Simulation summary

Within DFT-r2SCAN, HfGeSi4N8 in R3m (-1% biaxial strain in the (10-10) plane) is found to have a directionally averaged hole effective mass (harmonic mean) of 0.680 m₀.

Within r²SCAN+rVV10, HfSnO$_4$ in P$\bar{4}$2$_1$m, No. 113 is found to have a directionally averaged hole effective mass (harmonic mean) of 1.689 m₀.

Within r²SCAN+D3(BJ), alpha-Rh$_2$O$_3$ (+1% isotropic strain within the (0001) plane) is found to have a directionally averaged hole effective mass (harmonic mean) of 2.259 m₀, an elastic strain energy of 2.139 meV/atom and a ⟨σ$_∥$⟩ (tension positive) of 3.335 GPa.

CsCu2Br3 in Cmcm was studied in DFT-PBE, where its directionally averaged hole effective mass (harmonic mean) equals 1.833 m₀.

Mg2TiSnO6 in R3 was studied in DFT-PBEsol (remark: doubtful), where its directionally averaged hole effective mass (harmonic mean) equals 1.730 m₀.

LuNbO4 in P-4m2 was studied in DFT-PBE, where its directionally averaged hole effective mass (harmonic mean) equals 1.599 m₀.

Within DFT-PBE, W$_2$ZnCdO$_8$ in P2, No. 3 (-0.8% isotropic strain within the (100) plane) (remark: doubtful) is found to have a directionally averaged hole effective mass (harmonic mean) of 2.496 m₀.

Ti$_2$HfBa$_3$O$_9$ in P4/mmm, No. 123 (pressure: 15 GPa) was studied in WC (remark: doubtful), where its directionally averaged hole effective mass (harmonic mean) equals 1.105 m₀.

Ga3ScO6 in R-3 was studied in DFT-PBEsol, where its directionally averaged hole effective mass (harmonic mean) equals 2.027 m₀ and its configurational energy relative to the ordered R3 structure containing 50% unlike pairs equals -3.659 meV/atom.

AlScLu$_2$O$_6$ in I4/m, No. 87 (pressure: 8 GPa) was studied in DFT-r2SCAN (remark: doubtful), where its directionally averaged hole effective mass (harmonic mean) equals 1.336 m₀.

ordered Sn$_{0.5}$Ge$_{0.5}$Se in Pmn2$_1$, No. 31 was studied in SCAN, where its directionally averaged hole effective mass (harmonic mean) equals 0.222 m₀.

A two-dimensional structure of GeS (under an in-plane biaxial strain of -1.2%) was studied in DFT-r2SCAN, where its directionally averaged hole effective mass (harmonic mean) equals 0.622 m₀, its elastic strain energy equals 2.270 meV/atom and its mean normal membrane stress (tension positive) equals -0.682 N/m.

ordered Hf$_{0.75}$Zr$_{0.25}$O$_2$ in C2/m, No. 12 (-1% isotropic strain within the (001) plane) was studied in DFT (LDA), where its directionally averaged hole effective mass (harmonic mean) equals 2.024 m₀, its elastic strain energy equals 2.498 meV/atom and its ⟨σ$_∥$⟩ (tension positive) equals -3.156 GPa.

tetragonal SrTiO3 in I4/mcm (-1% biaxial strain in the (001) plane) was studied in AM05+U (remark: doubtful), where its directionally averaged hole effective mass (harmonic mean) equals 1.598 m₀.

Within DFT-PBEsol, ordered Hf$_{0.25}$Ti$_{0.75}$O$_2$ in Cmmm, No. 65 is found to have a directionally averaged hole effective mass (harmonic mean) of 2.460 m₀.

Within DFT-PBE, BeZnS2 in P3m1 is found to have a directionally averaged hole effective mass (harmonic mean) of 0.563 m₀, a G$_H$ of 43.06 GPa, a Young's modulus (Voigt–Reuss–Hill average) of 109.2 GPa, a C11 of 133.2 GPa and a C12 of 51.06 GPa.